Simulation summary

r2SCAN run on BiNbO4 in P-1, (010) surface, ending in 2 O over Bi, from the bulk band edges finished: E_vac − E_VBM = 5.9 eV
r2SCAN run on Y3NiZn3Ge2 in P-62m, (10-10) surface plane, top layer Y, then Ge finished: mean tensile surface stress (τ11 + τ22)/2 = 1.1 N/m
r2SCAN with HSE06 band edges run on CuScS2 in P3m1, substitutional vanadium on the Sc site, in the growth that favours it most finished: formation energy for EF in the middle of the band gap = 0.65 eV
r2SCAN run on Li2ZnSiO4 in Pmn21, (010) surface plane, top layer Li2O2, then ZnSiO finished: out-of-plane displacement of outer oxygen atoms (positive away from the slab centre) = -0.04 angstrom, out-of-plane displacement of outer lithium atoms (positive away from the slab centre) = -0.16 angstrom